Calculated properties

When Co2Zr3Sc2 (No. 12) is calculated with hybrid DFT (HSE06), the average DOS within approximately ±0.2 eV of the Fermi level is 0.837 states/eV per atom.
We ran DFT (PBEsol) on InSe (No. 139) ((001) in-plane biaxial strain of +0.5%) and found that its average DOS within approximately ±0.2 eV of the Fermi level is 0.155 states/eV per atom, its mean Fermi speed is 5.010 10⁵ m/s, its strain energy is 0.408 meV atom⁻¹ and its avg. in-plane stress (+ = tension) is 0.603 GPa.
We ran DFT (PBEsol) on VCo2GeSi2 (No. 123) and found that its average DOS within approximately ±0.2 eV of the Fermi level is 0.770 states/eV per atom, its spin polarisation near the Fermi level is -5.46 % and its largest atomic spin magnetic moment is 0.240 μ_B.
We ran DFT (r2SCAN) on BiZnAg (No. 12) ((010) in-plane biaxial strain of -1.2%) and found that its average DOS within approximately ±0.2 eV of the Fermi level is 0.247 states/eV per atom, its strain energy is 1.744 meV atom⁻¹ and its avg. in-plane stress (+ = tension) is -0.973 GPa.
When In3Ni4Y2 (No. 164) is calculated with AM05, the average DOS within approximately ±0.2 eV of the Fermi level is 0.659 states/eV per atom.
When GaZnRuIr (No. 216) ((110) in-plane biaxial strain of +2%, no out-of-plane cell relaxation) is calculated with DFT (r2SCAN), the average DOS within approximately ±0.2 eV of the Fermi level is 0.923 states/eV per atom, the mean Fermi speed is 4.438 10⁵ m/s, the strain energy is 16.42 meV atom⁻¹ and the avg. in-plane stress (+ = tension) is 9.381 GPa.
We ran DFT (PBEsol) on TiNbNi2Zn2 (P-3m1) (-0.75% biaxial strain in the (0001) plane) and found that its average DOS within approximately ±0.2 eV of the Fermi level is 0.453 states/eV per atom, its strain energy is 2.159 meV atom⁻¹ and its avg. in-plane stress (+ = tension) is -2.930 GPa.
We ran rev-vdW-DF2 on Hf3Ge2 (P4/mbm) (+2.25% shear strain between [001] and [110]) and found that its average DOS within approximately ±0.2 eV of the Fermi level is 0.709 states/eV per atom.
We ran DFT (PBEsol) on InCa (No. 221) and found that its average DOS within approximately ±0.2 eV of the Fermi level is 0.484 states/eV per atom, its mean Fermi speed is 8.797 10⁵ m/s, its VRH shear modulus G is 20.93 GPa, its Young's modulus E in the Hill approximation is 53.07 GPa, its stiffness matrix element C11 is 48.32 GPa and its stiffness matrix element C12 is 32.98 GPa.
When Sn4CuPdNi2 (No. 164) is calculated with DFT (r2SCAN), the average DOS within approximately ±0.2 eV of the Fermi level is 0.470 states/eV per atom.
When Bi2Te3 (No. 12) (under 2 GPa) is calculated with r2SCAN+D3(BJ), the average DOS within approximately ±0.2 eV of the Fermi level is 0.042 states/eV per atom.
We ran r2SCAN+SOC on Al2Cu4Y3 (No. 12) and found that its average DOS within approximately ±0.2 eV of the Fermi level is 0.618 states/eV per atom.